formula; symmetry; system; method; net magnetization [μB/atom]
CrPt; P4/mmm; -1% uniaxial strain along [001]; PBEsol; 0.00
Co4CuSn5; P4/mmm; -; r2SCAN; 0.37
W₂TiS₂Se₂Te₂; P3m1, trigonal; -; rev-vdW-DF2; 0.04
Pt₇Ni; Fm3̄m, cubic; -3% uniaxial strain along [111]; optB86b-vdW; 0.20